DFT results

compound & case & theory & remark & result \\
\hline
clean CoSi$_{2}$(111) with the surface stacking sequence Si/Co/Si & C atom (bonded to 3 H and C; one of 6 alike) of intact adsorbed SiH2(NHtBu)2, adsorption density 0.91 nm⁻² & r²SCAN ΔSCF on r²SCAN+rVV10 geometries & not checked against measurements; at best metastable, as a reacted form is lower & core-level C 1s binding-energy shift (relative to C bonded to 3 H and C in gaseous SiH2(NHtBu)2, after adding the adsorbate-free surface's work function) -0.45 eV \\
fluorinated monoclinic HfO2(-111), with 18.3 F per nm² & C atom (bonded to 2 O and C) of intact adsorbed EtCOOH, coverage 0.76 per nm² & HSE06 ΔSCF on r²SCAN+rVV10 geometries & not checked against measurements; the surface is metastable, as it has a lower form; a bond of the surface opens; less sure, as electrons probably drifted into a level that the hole pulls down & core-level C 1s binding-energy shift (relative to C bonded to 2 O and C in gaseous EtCOOH) 1.16 eV \\
(0001) face of wurtzite-structure ZnO after hydroxylation, carrying 5.6 OH bridges per nm² & C atom (in C9H21O3Ti; bonded to H, O and 2 C; C-O 1.41 Å, C-C 1.52 Å; one of 2 alike) of the adsorbed product of the step O-H* + Ti(OiPr)4 → O-Ti(OiPr)3* + iPrOH, adsorption density 0.92 nm⁻² & PBEsol ΔSCF on r²SCAN+rVV10 geometries & not checked against measurements; the slab has an unscreened polarization field; the product may have lower forms & core-level C 1s binding-energy shift (relative to C bonded to H, O and 2 C in gaseous Ti(OiPr)4) -2.71 eV \\
silylated SiO$_{2}$ (α-cristobalite, (101) face) with 2.4 –OSi(CH₃)₃ and 2.4 residual OH per nm² & C atom (in a molecule with no bond to the surface; bonded to 3 H and C; one of 4 alike) of intact adsorbed Zr(NEtMe)4, adsorption density 0.61 nm⁻² & r²SCAN ΔSCF on r²SCAN+rVV10 geometries & not checked against measurements; one of several forms of this termination & core-level C 1s binding-energy shift (relative to C bonded to 3 H and C in gaseous Zr(NEtMe)4) -0.60 eV; initial-state part of the C 1s shift (relative to C bonded to 3 H and C in gaseous Zr(NEtMe)4) -0.13 eV; final-state (screening) part of the C 1s shift (relative to C bonded to 3 H and C in gaseous Zr(NEtMe)4) -0.47 eV \\
clean monoclinic ZrO$_{2}$(-111) slab & C atom (bonded to 2 H, N and C; one of 4 alike) of intact adsorbed SiH2(NEt2)2, adsorption density 0.75 nm⁻² & PBEsol ΔSCF on r²SCAN+rVV10 geometries & not checked against measurements & core-level C 1s binding-energy shift (relative to C bonded to 2 H, N and C in gaseous SiH2(NEt2)2) -0.63 eV \\
amorphous Si$_{3}$N$_{4}$ surface bearing 4.3 F nm⁻² and 4.3 NH nm⁻² & C atom (bonded to 3 H and Al; one of 2 alike) of intact adsorbed AlMe2Cl, adsorption density 0.86 nm⁻² & PBEsol ΔSCF on r²SCAN+rVV10 geometries & not checked against measurements; one small patch, and a learned potential made the glass; the surface is metastable, as it has a lower form & core-level C 1s binding-energy shift (relative to C bonded to 3 H and Al in gaseous AlMe2Cl) -2.20 eV \\
uncovered (0001) face of cobalt & C atom (in C2H6In; bonded to 3 H and In; one of 2 alike) of the adsorbed product of the step InMe3 → InMe2* + Me*, adsorption density 1.19 nm⁻² & r²SCAN ΔSCF on r²SCAN+rVV10 geometries & not checked against measurements; the product may have lower forms & core-level C 1s binding-energy shift (relative to C bonded to 3 H and In in gaseous InMe3, after adding the adsorbate-free surface's work function) -1.38 eV; initial-state part of the C 1s shift (relative to C bonded to 3 H and In in gaseous InMe3, after adding the adsorbate-free surface's work function) 0.81 eV; final-state (screening) part of the C 1s shift (relative to C bonded to 3 H and In in gaseous InMe3, after adding the adsorbate-free surface's work function) -2.19 eV \\
bare Cu(111) & C atom (in CO; bonded to O, and to 3 Cu of the surface) of the adsorbed product of the step CoCp(CO)2 → Co(C5H5)(CO)* + CO*, coverage 1.14 per nm² & r²SCAN ΔSCF on r²SCAN+rVV10 geometries & not checked against measurements; not fully relaxed in its magnetic state; the product may have lower forms & core-level C 1s binding-energy shift (relative to C bonded to O and Co in gaseous CoCp(CO)2, after adding the adsorbate-free surface's work function) -2.32 eV; initial-state part of the C 1s shift (relative to C bonded to O and Co in gaseous CoCp(CO)2, after adding the adsorbate-free surface's work function) 1.11 eV; final-state (screening) part of the C 1s shift (relative to C bonded to O and Co in gaseous CoCp(CO)2, after adding the adsorbate-free surface's work function) -3.43 eV \\
hydroxylated α-Al2O3(0001), with 5.1 terminal OH and 5.1 bridging OH per nm² & C atom (in C9H24HfN3; bonded to 2 H, N and C; one of 3 alike) of the adsorbed product of the step O-H* + Hf(NEtMe)4 → O-Hf(NEtMe)3* + HNEtMe, coverage 0.73 per nm² & r²SCAN ΔSCF on r²SCAN+rVV10 geometries & not checked against measurements; the product may have lower forms & core-level C 1s binding-energy shift (relative to C bonded to 2 H, N and C in gaseous Hf(NEtMe)4) -0.39 eV; initial-state part of the C 1s shift (relative to C bonded to 2 H, N and C in gaseous Hf(NEtMe)4) 0.16 eV; final-state (screening) part of the C 1s shift (relative to C bonded to 2 H, N and C in gaseous Hf(NEtMe)4) -0.55 eV \\
SiO$_{2}$/4H-SiC structure with polar interfaces & C atom (bonded to 3 Si at 1.77 to 1.78 Å; 2.1 Å from the defect's centre; 5.7 Å into the 4H-SiC from the interface at the C face (000-1) of 4H-SiC) (the lower in binding energy of 2 such) at a Si vacancy (charge -3; spin moment 1 μB; 6.4 Å into the 4H-SiC from the interface at the C face (000-1) of 4H-SiC) in a stack & r²SCAN ΔSCF on HSE06 geometries & atoms' shifts narrowly missed their lab check; one small model of the interface; the mean of any spin-split line & core-level C 1s binding-energy shift (relative to the mean line inside the 4H-SiC without the defect) -3.08 eV \\
clean (010) face of orthorhombic NiSi (Pnma, shortest axis b) & C atom (bonded to H and 2 C, and to Si of the surface; one of 2 alike) of intact adsorbed CoCp(CO)2, adsorption density 0.89 nm⁻² & PBEsol ΔSCF on r²SCAN+rVV10 geometries & not checked against measurements; the thin slab distorts; the surface is metastable, as it has a lower form; partly dissociated, with a bond stretched by over 18% & core-level C 1s binding-energy shift (relative to C bonded to H, 2 C and Co in gaseous CoCp(CO)2, after adding the adsorbate-free surface's work function) -2.30 eV \\
uncovered (0001) face of ruthenium & C atom (in C5H16NSi2; bonded to 3 H and Si; one of 5 alike) of reacted SiMe3(NHSiMe3) (split into C5H16NSi2 (on Ru) and CH3 (on Ru)), adsorption density 0.99 nm⁻² & r²SCAN ΔSCF on r²SCAN+rVV10 geometries & not checked against measurements; other products may be lower & core-level C 1s binding-energy shift (relative to C bonded to 3 H and Si in gaseous SiMe3(NHSiMe3), after adding the adsorbate-free surface's work function) -0.56 eV \\
Si(100)-(2×1), with one OH and one H on each dimer, and every OH on the same side of the row & C atom (in COS; bonded to O and S, and to Si of the surface) of reacted COS (inserted into a surface Si-Si bond), coverage 0.85 per nm² & HSE06 ΔSCF on r²SCAN+rVV10 geometries & not checked against measurements; the surface is metastable, as it has a lower form; other products may be lower; less sure, as electrons probably drifted into a level that the hole pulls down & core-level C 1s binding-energy shift (relative to C bonded to O and S in gaseous COS) -4.83 eV \\
bare GaN(10-10) surface & C atom (bonded to O and Mo; one of 5 alike) of intact adsorbed Mo(CO)6, adsorption density 1.01 nm⁻² & HSE06 ΔSCF on r²SCAN+rVV10 geometries & not checked against measurements; less sure, as electrons probably drifted into a level that the hole pulls down & core-level C 1s binding-energy shift (relative to C bonded to O and Mo in gaseous hexacarbonylmolybdenum) -1.36 eV \\
bare Ta(110) & C atom (in C2H5; bonded to 3 H and C, and to Ta of the surface) of reacted ZnEt2 (split into C2H5Zn (on Ta) and C2H5 (on Ta)), coverage 0.81 per nm² & RPBE ΔSCF on r²SCAN+rVV10 geometries & not checked against measurements; other products may be lower & core-level C 1s binding-energy shift (relative to C bonded to 3 H and C in gaseous ZnEt2, after adding the adsorbate-free surface's work function) -0.69 eV \\
4H-SiC & complex formed by Si-site P and Si-site Ge, 4H polytype, charge +1, on the Si site with 4 C at 1.89 to 1.90 Å and the Si site with 4 C at 1.88 to 1.89 Å, atom: C with 1 P at 1.81 Å, 2 Si at 1.91 Å and 1 Ge at 1.99 Å, 1.8 Å from the defect & PBEsol ΔSCF on r²SCAN geometries & such values missed their lab check & core-level C 1s binding-energy shift (relative to the same site in the perfect crystal) 1.12 eV; core-level C 1s binding-energy shift (relative to the mean over C's sites in the perfect crystal) 1.14 eV \\
bare MgO(100) surface & C atom (bonded to 2 F and C, and to O of the surface) of intact adsorbed hexafluorobutadiene, adsorption density 0.71 nm⁻² & HSE06 ΔSCF on r²SCAN+rVV10 geometries & not checked against measurements; at best metastable, as a reacted form is lower; less sure, as electrons probably drifted into a level that the hole pulls down & core-level C 1s binding-energy shift (relative to C bonded to 2 F and C in gaseous C4F6) -0.71 eV \\
uncovered (111) face of iridium & C atom (bonded to 3 H and C; one of 4 alike) of intact adsorbed Zr(NEtMe)4, adsorption density 0.63 nm⁻² & r²SCAN ΔSCF on r²SCAN+rVV10 geometries & not checked against measurements; a charge-transfer final state, so the main line may lie higher & core-level C 1s binding-energy shift (relative to C bonded to 3 H and C in gaseous Zr(NEtMe)4, after adding the adsorbate-free surface's work function) 0.06 eV; final-state (screening) part of the C 1s shift (relative to C bonded to 3 H and C in gaseous Zr(NEtMe)4, after adding the adsorbate-free surface's work function) -1.60 eV \\
uncovered (110) face of molybdenum & C atom (bonded to H, 2 C and Ru, and to Mo of the surface) of intact adsorbed Ru(EtCp)2, adsorption density 0.89 nm⁻² & r²SCAN ΔSCF on r²SCAN+rVV10 geometries & not checked against measurements; partly dissociated, with a bond stretched by over 18% & core-level C 1s binding-energy shift (relative to C bonded to H, 2 C and Ru in gaseous Ru(EtCp)2, 1.43, 1.43 and 2.18 Å from its heavy neighbours, after adding the adsorbate-free surface's work function) -1.06 eV; initial-state part of the C 1s shift (relative to C bonded to H, 2 C and Ru in gaseous Ru(EtCp)2, 1.43, 1.43 and 2.18 Å from its heavy neighbours, after adding the adsorbate-free surface's work function) 1.35 eV; final-state (screening) part of the C 1s shift (relative to C bonded to H, 2 C and Ru in gaseous Ru(EtCp)2, 1.43, 1.43 and 2.18 Å from its heavy neighbours, after adding the adsorbate-free surface's work function) -2.41 eV \\
OH-terminated amorphous Ta$_{2}$O$_{5}$ (4.7 OH nm⁻²) & C atom (in C3H8AlO2; bonded to H, O and 2 C) of the adsorbed product of the step O-AlMe(OiPr)* + H2O → O-Al(OH)(OiPr)* + CH4 (earlier: AlMe2(OiPr) monomer binds at O-H and loses Me as CH4), adsorption density 0.79 nm⁻² & PBEsol ΔSCF on r²SCAN+rVV10 geometries & not checked against measurements; one small patch, and a learned potential made the glass; the surface is metastable, as it has a lower form; the product may have lower forms & core-level C 1s binding-energy shift (relative to C bonded to H, O and 2 C in gaseous AlMe2(OiPr)) -1.15 eV \\
chlorine-passivated Si$_{0.5}$Ge$_{0.5}$(100)-2×1 surface (one Cl on each dimer atom) & C atom (in C2H5; bonded to 3 H and C) of reacted GaEt3 (split into C4H10ClGa (with Cl from the slab, on Cl) and C2H5 (on Ge)), adsorption density 0.82 nm⁻² & PBEsol ΔSCF on r²SCAN+rVV10 geometries & not checked against measurements; one random arrangement of the alloy; other products may be lower & core-level C 1s binding-energy shift (relative to C bonded to 3 H and C in gaseous GaEt3) -0.64 eV \\
uncovered (110) face of tungsten & C atom (in C2H5; bonded to 3 H and C, and to W of the surface; one of 2 alike) of the adsorbed product of the step ZnEt* → Zn* + Et* (earlier: ZnEt2 dissociates at its bond to Et), adsorption density 0.88 nm⁻² & RPBE ΔSCF on r²SCAN+rVV10 geometries & not checked against measurements; the product may have lower forms & core-level C 1s binding-energy shift (relative to C bonded to 3 H and C in gaseous ZnEt2, after adding the adsorbate-free surface's work function) -0.53 eV \\
hydroxylated hexagonal La$_{2}$O$_{3}$(0001) (10.0 OH/nm²) & C atom (bonded to 3 H and O) of intact adsorbed MeOH, adsorption density 0.83 nm⁻² & HSE06 ΔSCF on r²SCAN+rVV10 geometries & not checked against measurements; one of several forms of this termination; the surface is metastable, as it has a lower form; a bond of the surface opens; a little less sure, as it converged slowly & core-level C 1s binding-energy shift (relative to C bonded to 3 H and O in gaseous MeOH) -1.97 eV \\
m-phase HfO$_{2}$(001) contacted on both sides by Ti$_{3}$AlC(001) & C atom (bonded to 5 Ti at 2.02 to 2.09 Å and 1 Al at 2.07 Å; bonded to the added Al; 2.1 Å into the electrode from the electrode's outer plane) at Al on Ti's site (in the electrode's outer plane) in a stack & PBEsol ΔSCF on r²SCAN geometries & atoms' shifts narrowly missed their lab check; one small model of the interface; the stack's own moments are left out & core-level C 1s binding-energy shift (relative to the same atom without the defect) 0.05 eV; initial-state part of the C 1s shift (relative to the same atom without the defect) 0.06 eV; final-state (screening) part of the C 1s shift (relative to the same atom without the defect) -0.01 eV \\